Calculated properties

B2CaRh2 (Fddd), neutral V_Ca, 30-atom cell by optB88-vdW → density of states within about 0.4 eV of the Fermi energy 0.224 states/eV per atom
YCo9Si2 (I41/amd), Ni substituting for Co (12-fold site), 1 in 18 by PBEsol+DMFT → largest paramagnetic-state d-shell local moment at long times 0.445 μB, largest instantaneous d-electron local moment 1.476 μB
Ge4S3Sn3Te4 (Cm), neutral V_Ge (site 1 of 4), 42-atom cell, from the pure elements by rev-vdW-DF2 (remark: doubtful: it includes the strain energy of another functional's geometry) → energy of formation 0.80 eV
zinc-blende aluminum arsenide, (110) slab, 8.0 Å film by HSE06@PBE → ionization energy 5.78 eV [experimental value: AlAs (F-43m): ionisation energy = 6 eV]
Fe4Ni5 (I4/mmm), (100) surface, 7.5 Å film by hybrid DFT (HSE06) (remark: doubtful: it includes the strain energy of another functional's geometry) → surface energy per unit area 2.15 J/m2
C4MoSi3 (Pmm2), neutral V_Mo, 32-atom cell by hybrid DFT (HSE06) → density of states within about 0.4 eV of the Fermi energy 0.172 states/eV per atom
N4YZr4 (I4/m) by r2SCAN+D3(BJ)-ATM → mean atomic volume 13.9 Å^3/atom
tau-B6Co23 by DFT-LDA → density of states within about 0.4 eV of the Fermi energy 1.180 states/eV per atom, spin polarisation near the Fermi level -47.78 %, highest spin magnetic moment among all atomic sites 1.854 μB
AlGa2N4Sc (Amm2) by DFT (r2SCAN) → unit-cell parameter a 3.225 angstrom, b-axis lattice constant 6.513 angstrom, length of lattice vector c 9.062 angstrom
Ba4LaO5 (I4), (100) slab, 17.1 Å film by HSEsol → theoretical band-gap energy 0.00 eV
AsCdInS (R3m) by hybrid DFT (HSE06) → theoretical smallest direct gap 0.848 eV, directionally averaged hole effective mass (harmonic mean) 0.151 mₑ
Ni5Si (Pmmn) by DFT (PBEsol) → mean atomic volume 10.4 Å^3/atom
In2AlPSb2 (Cm), Ga substituting for Al (next to 2 P and 2 Sb), 1 in 6 by r2SCAN+SOC (remark: doubtful: it includes the strain energy of another functional's geometry) → energy of substitution 0.32 eV
Ba2CaS3 (Immm), (100) slab, 8.6 Å film by DFT (r2SCAN) → theoretical band-gap energy 2.65 eV
SSe7Sn3Ti (P3m1), Sc_Ti, 1 in 4 by rVV10 (remark: doubtful: the moment doesn't fit the electron count, so bands are partly filled on this k-mesh) → net spin magnetic moment per cell 0.774 μB, highest spin magnetic moment among all atomic sites 0.072 μB
CuNi5 (P4/mmm) by DFT (r2SCAN) → unit-cell parameter a 2.467 angstrom, length of lattice vector c 10.50 angstrom, calculated density 9.276 g/cm³, nearest-neighbor distance averaged over all atoms 2.449 angstrom, minimum interatomic distance 2.440 angstrom
cubic magnesium germanide, (110) slab, 11.2 Å film by hybrid DFT (HSE06) → E_vac − E_CBM 3.55 eV
Ir4Mg, (110) surface slab, about 13 Å thick ({210} on the underlying cubic axes), with Ru for the outermost Ir by DFT (PBEsol) → density of states within about 0.2 eV of the Fermi energy 1.065 states/eV per atom
Pb2SSe (I41/amd), (110) slab, 4.2 Å film by DFT (r2SCAN) → surface energy per unit area 0.22 J/m2
copper germanium sulfide (Cu2GeS3) (Imm2), Mg_Cu, 1 in 10 by r2SCAN+rVV10 → energy of substitution -1.59 eV
TaTi3W4 (Cmm2), (100) slab, 4.7 Å film by DFT (r2SCAN) → nearest-neighbor distance averaged over all atoms 2.577 angstrom, separation of the film's two opposite outermost atomic planes 3.187 angstrom, minimum interatomic distance 2.479 angstrom
Fe7Mn (I4/mmm), (100) slab, 3.9 Å film by hybrid DFT (HSE06) → theoretical band-gap energy 0.00 eV
Heusler AlNbRu2, Sb_Ru, 6.25% Sb by SG4 → density of states within about 0.4 eV of the Fermi energy 0.449 states/eV per atom
KO8S2V (R-3), N_O (4-fold site), 1 in 32 by hybrid DFT (HSE06) → theoretical E_gap (HOMO-LUMO) 0.543 eV, net spin magnetic moment per cell 7 μB, highest spin magnetic moment among all atomic sites 1.868 μB
AgAuSn (F-43m), neutral V_Sn, 24-atom cell, from the pure elements by MACE-MPA-0 (machine-learned potential) → energy of formation 1.55 eV
Au4Ge3MgSr2 (C222), Sn_Ge (4-fold site), 1 in 9 by DFT (PBEsol) → density of states within about 0.4 eV of the Fermi energy 0.411 states/eV per atom
Pd4Pt2Sc7TaZn2 (R3m), far pair by DFT (PBEsol) → density of states within about 0.4 eV of the Fermi energy 0.766 states/eV per atom
Ba3Cu3Si2 (R-3m), neutral Cu_Si, 32-atom cell by DFT (r2SCAN) → average outward displacement of the defect's nearest neighbors -0.044 angstrom, maximum host-atom displacement 0.266 angstrom
As4Ca2Cu3Ni (P-4m2), neutral Cu_Ca, 30-atom cell, from the pure elements by r2SCAN+SOC (remark: doubtful: it includes the strain energy of another functional's geometry) → energy of formation 3.80 eV
TaW2 (C2/m), (001) surface, 12.1 Å film by optPBE-vdW → density of states within about 0.2 eV of the Fermi energy 0.684 states/eV per atom
NbW3 (Fm-3m) by DFT (r2SCAN) → unit-cell parameter a 6.390 angstrom, calculated density 16.40 g/cm³, nearest-neighbor distance averaged over all atoms 2.767 angstrom, minimum interatomic distance 2.767 angstrom
GaMgNiRu (F-43m), (110) slab, 6.3 Å film by DFT (r2SCAN) → surface energy per unit area 1.76 J/m2